Compound, Space group, Case, Theory, Remark, Surface formation energy with respect to the bulk and H2 molecules [J/m^2]
ST12 germanium, -, "(001) face, H-capped slab of thickness 7.0 Å", DFT-r2SCAN, doubtful: it includes the strain energy of another functional's geometry, 0.436
SiGe, "R-3m, #166", "(11-20) face, H-capped slab of thickness 6.0 Å", DFT-PBEsol, doubtful: it includes the strain energy of another functional's geometry, 0.253
2H-SiC, P63mc, "(10-10) surface, 8.0 Å film, hydrogen-capped", RPBE, doubtful: it includes the strain energy of another functional's geometry, -0.028
diamond cubic Si, Fd-3m, "(110) surface, 17.4 Å film, hydrogen-capped", DFT-PBE, -, 0.144